crystal & case & functional & remark & ¹⁷O NMR quadrupolar coupling parameter C_Q [MHz] & asymmetry parameter η of the electric field gradient tensor \\
\hline
non-crystalline InGaZnO4 & O atom (bonded to 1 In, 1 Ga and 2 Zn; 3.00 Å from the defect) at an O vacancy (charge 0; the missing O was bonded to 1 In, 2 Ga and 1 Zn; nearest metals In at 1.6 Å, Zn at 2.0 Å, Ga at 2.3 Å, Ga at 2.5 Å and Ga at 2.8 Å) & r2SCAN & such values missed their lab check; a learned potential made the glass & 2.60 & 0.41 \\